Calculated properties

| crystal | space group | system | functional | remark | result |
|---|---|---|---|---|---|
| WSSe | R3m | nanosheet, 3 layers thick | r2SCAN | - | m_h* (harmonic average over directions) 1.044 m_e |
| Sn2Ge6Se7S | Cm | - | rev-vdW-DF2 | - | m_h* (harmonic average over directions) 0.303 m_e; SnGe3Se4–SnGe3S4 mixing energy (Pm endmembers as reference) 2.807 meV atom⁻¹ |
| Bi3SbTe6 | Cm | - | PBEsol+D3 | - | m_h* (harmonic average over directions) 0.132 m_e |
| InAlGa2O6 | R3 | - | LDA | - | m_h* (harmonic average over directions) 1.652 m_e |
| ordered Mg0.75Zn0.25S | Cmmm | - | PBEsol+D3 | doubtful | m_h* (harmonic average over directions) 0.721 m_e |
| Sn2SiGeO8 | Pmmm | - | r2SCAN | - | m_h* (harmonic average over directions) 1.738 m_e |
| Ti2GeO6 | C2 | - | PBE+U | doubtful | m_h* (harmonic average over directions) 2.916 m_e |
| ordered In0.75Ga0.25P | Cm | - | PBEsol | - | m_h* (harmonic average over directions) 0.133 m_e |
| ordered Mg0.75Zn0.25F2 | Immm | - | PBEsol | doubtful | m_h* (harmonic average over directions) 2.101 m_e |
| Al5GaSb4As2 | Pm | - | r2SCAN | - | m_h* (harmonic average over directions) 0.203 m_e; GaAl5As6–GaAl5Sb6 mixing energy (Pmm2 endmembers as reference) 19.14 meV atom⁻¹ |
| K4Ag2SbBi | Amm2 | - | PBE | - | m_h* (harmonic average over directions) 1.288 m_e |
| Pb2SeSO6 | Pm | - | optB88-vdW | - | m_h* (harmonic average over directions) 2.415 m_e; isotropic shear modulus μ (Hill approximation) 23.10 GPa; E_Hill 61.02 GPa; maximum phonon frequency at Γ (simulation cell) 840.4 1/cm; PbSO3–PbSeO3 mixing energy (P21/m endmembers as reference) -0.800 meV atom⁻¹; ν (Hill average) 0.321 |
| Li2Cs2Br3Cl | P4mm | - | PBE | - | m_h* (harmonic average over directions) 0.913 m_e; isotropic shear modulus μ (Hill approximation) 5.67 GPa; E_Hill 15.09 GPa; maximum phonon frequency at Γ (simulation cell) 366.1 1/cm; CsLiBr2–CsLiCl2 mixing energy (P4/nmm endmembers as reference) 6.552 meV atom⁻¹; ν (Hill average) 0.329 |
| MgCdZn2Sn2O8 | C2/m | - | LDA | doubtful | m_h* (harmonic average over directions) 1.430 m_e |
| HfS3 | P2_1/m | nanosheet, 1L nanosheet | PBE+D3(BJ) | - | m_h* (harmonic average over directions) 0.469 m_e |
| Si2Sb3AsO14 | P3 | - | PBEsol | doubtful | m_h* (harmonic average over directions) 3.509 m_e |